threefold-coordinated oxygen vacancy adjacent to Ti and Mg in HfO$_{2}$ at Δμ(O) = −2 eV by VASP (PBEsol, Makov-Payne) -> correlation energy (U) 0.538 eV, E$_{b}$ 2.29 eV